LiCsCl<sub>2</sub> [#129]
functional: r2SCAN+rVV10
electron density of states mass: 0.44 m_e
effective density of conduction states at 300 K: 7.3e+18 per cm³
distance to the next conduction band: 0.06 eV
hole mass: 1.2 m_e
hole density of states mass: 5.8 m_e
effective density of valence states at 300 K: 3.5e+20 per cm³

UCu<sub>2</sub>Rb<sub>2</sub>S<sub>4</sub> [#12]
functional: DFT (r2SCAN)
electron density of states mass: 9.8 m_e
effective density of conduction states at 300 K: 7.7e+20 per cm³
distance to the next conduction band of its spin: 0.15 eV
hole mass: 2.0 m_e
hole density of states mass: 5.2 m_e
effective density of valence states at 300 K: 3e+20 per cm³

silicon dioxide [#63]
functional: DFT (r2SCAN)
electron density of states mass: 0.64 m_e
effective density of conduction states at 300 K: 1.3e+19 per cm³
distance to the next conduction band: 1.64 eV
hole mass: 2.0 m_e
hole density of states mass: 4.3 m_e
effective density of valence states at 300 K: 2.3e+20 per cm³

Tl2VBr2Cl4 [Immm]
functional: r2SCAN+U+rVV10
electron density of states mass: 3.6 m_e
effective density of conduction states at 300 K: 1.7e+20 per cm³
distance to the next conduction band of its spin: 0.00 eV
hole mass: 1.3 m_e
hole density of states mass: 2.0 m_e
effective density of valence states at 300 K: 7.1e+19 per cm³